Task: estimate the r²SCAN+U result for Cr2ScYO8 [F222].
Answer: Vzz at the Y nucleus 5.64 ×10²¹ V/m², asymmetry parameter of the electric field gradient at Y 0.42, Vzz at the Sc nucleus 1.40 ×10²¹ V/m², asymmetry parameter of the electric field gradient at Sc 0.10, Sc NQCC (absolute value) 7.45 MHz and max. NQR freq. (Sc) 1.59 MHz

Task: estimate the r²SCAN result for CsOsP2O8 [P-3].
Answer: Vzz at the Cs nucleus 6.78 ×10²¹ V/m², asymmetry parameter of the electric field gradient at Cs 0.02, Cs NQCC (absolute value) 0.562 MHz, max. NQR freq. (Cs) 0.120 MHz, Vzz at the P nucleus -5.74 ×10²¹ V/m² and asymmetry parameter of the electric field gradient at P 0.01

Task: estimate the r²SCAN result for MnCuKSe2S [Cmcm].
Answer: Vzz at the K nucleus 1.71 ×10²¹ V/m², asymmetry parameter of the electric field gradient at K 0.39, K NQCC (absolute value) 2.49 MHz, max. NQR freq. (K) 1.28 MHz, Vzz at the Cu nucleus 0.75 ×10²¹ V/m² and asymmetry parameter of the electric field gradient at Cu 0.50

Q: What does r²SCAN+U give for MnNiAsO6 [P-31c]?
A: The Vzz at the O nucleus is -7.39 ×10²¹ V/m², the asymmetry parameter of the electric field gradient at O is 0.75, the O NQCC (absolute value) is 4.58 MHz and the max. NQR freq. (O) is 1.26 MHz.

Task: estimate the r²SCAN+rVV10 result for Hg2CaRb3Br9 [P-3m1].
Answer: Vzz at the Ca nucleus 0.079 ×10²¹ V/m², asymmetry parameter of the electric field gradient at Ca 0.00, Ca NQCC (absolute value) 0.078 MHz and max. NQR freq. (Ca) 0.017 MHz

Task: estimate the r²SCAN result for BaSrGa3 [Cmcm].
Answer: Vzz at the Ba nucleus -3.42 ×10²¹ V/m², asymmetry parameter of the electric field gradient at Ba 0.71, Ba NQCC (absolute value) 19.5 MHz, max. NQR freq. (Ba) 10.5 MHz, Vzz at the Sr nucleus -0.83 ×10²¹ V/m² and asymmetry parameter of the electric field gradient at Sr 0.70

Q: What does r²SCAN+U give for CoCuLaBaO5 [P4mm]?
A: The Vzz at the Co nucleus is 17.7 ×10²¹ V/m², the asymmetry parameter of the electric field gradient at Co is 0.00, the Co NQCC (absolute value) is 179 MHz and the max. NQR freq. (Co) is 38.5 MHz.

Q: What does r²SCAN give for CoCrAs [P-62m]?
A: The Vzz at the Cr nucleus is -1.27 ×10²¹ V/m², the asymmetry parameter of the electric field gradient at Cr is 0.47, the Cr NQCC (absolute value) is 4.60 MHz, the max. NQR freq. (Cr) is 2.38 MHz, the Vzz at the Co nucleus is -1.61 ×10²¹ V/m² and the asymmetry parameter of the electric field gradient at Co is 0.46.

Q: What does r²SCAN+rVV10 give for KHg5Cl11 [C2/m]?
A: The Vzz at the K nucleus is -1.29 ×10²¹ V/m², the asymmetry parameter of the electric field gradient at K is 0.54, the K NQCC (absolute value) is 1.88 MHz and the max. NQR freq. (K) is 0.984 MHz.

Task: estimate the r²SCAN+rVV10 result for NbK3Se4 [Pnma].
Answer: Vzz at the Nb nucleus -1.29 ×10²¹ V/m², asymmetry parameter of the electric field gradient at Nb 0.82, Nb NQCC (absolute value) 9.96 MHz and max. NQR freq. (Nb) 1.57 MHz

Task: estimate the r²SCAN result for Pd9Y2La [P4/mmm].
Answer: Vzz at the La nucleus -1.57 ×10²¹ V/m², asymmetry parameter of the electric field gradient at La 0.00, La NQCC (absolute value) 7.83 MHz, max. NQR freq. (La) 1.68 MHz and Vzz at the Y nucleus 0.01 ×10²¹ V/m²

Q: What does r²SCAN give for Pd2RhSb [P4/mmm]?
A: The Vzz at the Pd nucleus is -8.44 ×10²¹ V/m², the asymmetry parameter of the electric field gradient at Pd is 0.20, the Pd NQCC (absolute value) is 135 MHz, the max. NQR freq. (Pd) is 40.1 MHz, the Vzz at the Rh nucleus is -8.69 ×10²¹ V/m² and the asymmetry parameter of the electric field gradient at Rh is 0.00.

Q: What does r²SCAN give for Ga4Pd3RhCa2 [P-4m2]?
A: The Vzz at the Ca nucleus is 0.58 ×10²¹ V/m², the asymmetry parameter of the electric field gradient at Ca is 0.59, the Ca NQCC (absolute value) is 0.572 MHz, the max. NQR freq. (Ca) is 0.118 MHz, the Vzz at the Rh nucleus is 4.20 ×10²¹ V/m² and the asymmetry parameter of the electric field gradient at Rh is 0.00.

Q: What does r²SCAN give for Fe5Ba2Ge4 [P-1]?
A: The Vzz at the Ba nucleus is -6.05 ×10²¹ V/m², the asymmetry parameter of the electric field gradient at Ba is 0.36, the Ba NQCC (absolute value) is 34.5 MHz and the max. NQR freq. (Ba) is 17.6 MHz.

Task: estimate the r²SCAN result for Na2EuCO3F3 [Pbca].
Answer: Vzz at the C nucleus 3.01 ×10²¹ V/m² and asymmetry parameter of the electric field gradient at C 0.27

Q: What does r²SCAN+rVV10 give for C4H8Br4Si [P-421c]?
A: The Vzz at the Si nucleus is 0.42 ×10²¹ V/m², the asymmetry parameter of the electric field gradient at Si is 0.00, the Vzz at the C nucleus is 5.26 ×10²¹ V/m², the asymmetry parameter of the electric field gradient at C is 0.19, the Vzz at the Br nucleus is 74.2 ×10²¹ V/m² and the asymmetry parameter of the electric field gradient at Br is 0.02.

Q: What does r²SCAN+U give for Pu7AsBr12 [R-3]?
A: The Vzz at the As nucleus is 0.17 ×10²¹ V/m², the asymmetry parameter of the electric field gradient at As is 0.00, the As NQCC (absolute value) is 1.26 MHz and the max. NQR freq. (As) is 0.631 MHz.

Q: What does r²SCAN give for Zn4PtRhGe2 [P-6m2]?
A: The Vzz at the Rh nucleus is 0.95 ×10²¹ V/m² and the asymmetry parameter of the electric field gradient at Rh is 0.00.

Q: What does r²SCAN give for Sc3Zr3IrTe2 [P-62m]?
A: The Vzz at the Sc nucleus is -2.62 ×10²¹ V/m², the asymmetry parameter of the electric field gradient at Sc is 0.47, the Sc NQCC (absolute value) is 14.0 MHz, the max. NQR freq. (Sc) is 2.92 MHz, the Vzz at the Zr nucleus is 5.12 ×10²¹ V/m² and the asymmetry parameter of the electric field gradient at Zr is 0.95.

Task: estimate the r²SCAN result for ZrSb4O12 [I4/mmm].
Answer: Vzz at the Zr nucleus -3.83 ×10²¹ V/m², asymmetry parameter of the electric field gradient at Zr 0.00, Zr NQCC (absolute value) 16.3 MHz, max. NQR freq. (Zr) 4.88 MHz, Vzz at the Sb nucleus -11.9 ×10²¹ V/m² and asymmetry parameter of the electric field gradient at Sb 0.58

Q: What does r²SCAN give for RuZr2 [Cmcm]?
A: The Vzz at the Ru nucleus is -3.38 ×10²¹ V/m², the asymmetry parameter of the electric field gradient at Ru is 0.14, the Ru NQCC (absolute value) is 37.6 MHz and the max. NQR freq. (Ru) is 11.2 MHz.

Task: estimate the r²SCAN result for CrMnCdS4 [Imma].
Answer: Vzz at the Cr nucleus -1.04 ×10²¹ V/m², asymmetry parameter of the electric field gradient at Cr 0.26, Cr NQCC (absolute value) 3.78 MHz and max. NQR freq. (Cr) 1.91 MHz

Q: What does r²SCAN give for Pu2CuTlS4 [Cmcm]?
A: The Vzz at the Tl nucleus is 5.48 ×10²¹ V/m², the asymmetry parameter of the electric field gradient at Tl is 0.30, the Vzz at the Cu nucleus is -1.64 ×10²¹ V/m², the asymmetry parameter of the electric field gradient at Cu is 0.70, the Cu NQCC (absolute value) is 8.73 MHz and the max. NQR freq. (Cu) is 4.71 MHz.

Task: estimate the r²SCAN result for YZn4 [I4/mmm].
Answer: Vzz at the Y nucleus -3.35 ×10²¹ V/m², asymmetry parameter of the electric field gradient at Y 0.00, Vzz at the Zn nucleus 3.08 ×10²¹ V/m², asymmetry parameter of the electric field gradient at Zn 0.50, Zn NQCC (absolute value) 9.08 MHz and max. NQR freq. (Zn) 2.61 MHz

Task: estimate the r²SCAN result for NaBaAgGeS4 [I-4].
Answer: Vzz at the Na nucleus 1.63 ×10²¹ V/m², asymmetry parameter of the electric field gradient at Na 0.00, Na NQCC (absolute value) 4.09 MHz, max. NQR freq. (Na) 2.05 MHz, Vzz at the Ag nucleus 12.4 ×10²¹ V/m² and asymmetry parameter of the electric field gradient at Ag 0.00

Task: estimate the r²SCAN result for Al2InAu3Pd3 [P-62m].
Answer: Vzz at the Pd nucleus 5.02 ×10²¹ V/m², asymmetry parameter of the electric field gradient at Pd 0.60, Pd NQCC (absolute value) 80.1 MHz, max. NQR freq. (Pd) 22.6 MHz, Vzz at the In nucleus 11.1 ×10²¹ V/m² and asymmetry parameter of the electric field gradient at In 0.00

Task: estimate the r²SCAN+rVV10 result for BaAg2HfS4 [I222].
Answer: Vzz at the Hf nucleus 11.6 ×10²¹ V/m², asymmetry parameter of the electric field gradient at Hf 0.29, Hf NQCC (absolute value) 948 MHz, max. NQR freq. (Hf) 201 MHz, Vzz at the S nucleus 5.43 ×10²¹ V/m² and asymmetry parameter of the electric field gradient at S 0.14

Q: What does r²SCAN+U give for Co2Sr3O4Cl2 [I4/mmm]?
A: The Vzz at the Co nucleus is 1.16 ×10²¹ V/m², the asymmetry parameter of the electric field gradient at Co is 0.00, the Co NQCC (absolute value) is 11.8 MHz, the max. NQR freq. (Co) is 2.53 MHz, the Vzz at the O nucleus is 6.24 ×10²¹ V/m² and the asymmetry parameter of the electric field gradient at O is 0.63.

Q: What does r²SCAN give for Rh2VTa [P4/mmm]?
A: The Vzz at the Ta nucleus is -3.61 ×10²¹ V/m², the asymmetry parameter of the electric field gradient at Ta is 0.22, the Ta NQCC (absolute value) is 276 MHz, the max. NQR freq. (Ta) is 59.0 MHz, the Vzz at the V nucleus is 0.73 ×10²¹ V/m² and the asymmetry parameter of the electric field gradient at V is 0.80.

Q: What does r²SCAN+U give for MnMg14CaO16 [Pmmm]?
A: The Vzz at the Ca nucleus is -3.40 ×10²¹ V/m², the asymmetry parameter of the electric field gradient at Ca is 0.61, the Ca NQCC (absolute value) is 3.35 MHz, the max. NQR freq. (Ca) is 0.690 MHz, the Vzz at the Mn nucleus is -4.52 ×10²¹ V/m² and the asymmetry parameter of the electric field gradient at Mn is 0.80.

Q: What does r²SCAN give for La3Ge2Si2 [C2/m]?
A: The Vzz at the Ge nucleus is 7.20 ×10²¹ V/m², the asymmetry parameter of the electric field gradient at Ge is 0.40, the Ge NQCC (absolute value) is 34.1 MHz, the max. NQR freq. (Ge) is 5.61 MHz, the Vzz at the Si nucleus is -3.44 ×10²¹ V/m² and the asymmetry parameter of the electric field gradient at Si is 0.67.

Q: What does r²SCAN give for Pt6Sr2GeP [Pmmn]?
A: The Vzz at the Sr nucleus is 0.92 ×10²¹ V/m², the asymmetry parameter of the electric field gradient at Sr is 0.29, the Sr NQCC (absolute value) is 6.76 MHz, the max. NQR freq. (Sr) is 1.12 MHz, the Vzz at the Ge nucleus is -5.31 ×10²¹ V/m² and the asymmetry parameter of the electric field gradient at Ge is 0.06.